Computed values

At the r2SCAN level, HfPd9Al2 (P4/mmm) shows a resistivity–mean free path product along the worst axis of 20.0 ×10⁻¹⁶ Ω m². At the r2SCAN level, monoclinic Mg₈Cu₂Au (C2/m) shows a N(EF) including spin-orbit coupling of 0.32 per eV per atom. According to r2SCAN, tetragonal Ni₁₅PdAl₄ (P4/mmm) has a Pd local moment of 0.25 μB. According to r2SCAN+rVV10 shifted to the HSE06 gap, Sb6O5F8 (P1) has a refractive index n for 589 nm light polarised nearly perpendicular to (010) of 1.87, an index of refraction at 589 nm for light polarized 26° from the c-axis of 1.88 and a RI at 589 nm (vibration direction 11° from a) of 1.97. At the r2SCAN+rVV10 level, triclinic C₁₁H₁₂N₄O₈Zn₂ (P1̄) shows a nearest-neighbour O–H distance of 0.98 Å, a nearest-neighbour C–H distance of 1.08 Å, a nearest-neighbour C–O distance of 1.22 Å, a nearest-neighbour C–N distance of 1.32 Å, a shortest C–C distance of 1.33 Å and a nearest-neighbour Zn–O distance of 1.94 Å. At the r2SCAN level, Zr6PdAs2 (P-62m) shows a mean Zr Bader volume of 17.6 Å3, a mean Pd Bader volume of 24.7 Å3 and a mean As Bader volume of 25.6 Å3. At the HSE06 level, triclinic LiMn₂(P₂O₇)₂ (P1) shows a largest unsigned sphere-projected magnetic moment among manganese sites of 3.23 μB. According to r2SCAN, tetragonal BaMg₄Zn₄ (P4₂/nmc) has a mean atomic volume of 22.9 A^3/atom. At the r2SCAN level, cubic VCoNiZn (F4̄3m) shows an interband ε2 at 0.5 eV of 25, an interband ε2 at 0.75 eV of 30, an interband ε2 at 1 eV of 24, an interband ε2 at 1.25 eV of 24, an interband ε2 at 1.5 eV of 33 and an interband ε2 at 2 eV of 31. According to r2SCAN, tetragonal YScAu₂ (P4/mmm) has an absorption cross section per unit volume of a small sphere in water from 400 to 700 nm of 27 μm²/μm³ and an absorption cross section per unit volume of a small sphere in water from 700 to 1350 nm of 8.1 μm²/μm³. According to r2SCAN, orthorhombic MgPtGa₄ (Cmcm) has a CIE L* of 87, a redness (a*) of -2, a CIELAB b* of 0.00 and a C*ab of 2. According to r2SCAN+U, rhombohedral MnSnO₃ (R3̄c) has an effective mass of conduction electrons within the a–b plane of 0.28 mₑ and an electron effective mass me* along the c direction of 0.27 mₑ. At the r2SCAN level, the 193Ir Mössbauer effect in trigonal BaGaIrO₆ (P312) shows an Ir IS vs. Ir metal of 1.62 mm/s. According to r2SCAN, hexagonal Mn₄CuGaC₂ (P6̄m2) has a mean atomic volume of 11.1 A^3/atom. According to r2SCAN, tetragonal V₅B₂S (I4/mcm) has a CIE L* of 79, a redness (a*) of 0.00, a CIELAB b* of 2 and a C*ab of 2. At the r2SCAN+rVV10 level, C18H11BrCl2N2O (P-1) shows an enthalpy of formation of -0.03 eV per atom.